formula  symmetry  system  functional  total magnetic moment per cell [μB]  highest spin magnetic moment among all atomic sites [μB]
Fe3Ni20B6  Fm-3m  Zn substituting for Ni (3-fold site), 1 in 20  DFT (PBE)  11.96  3.158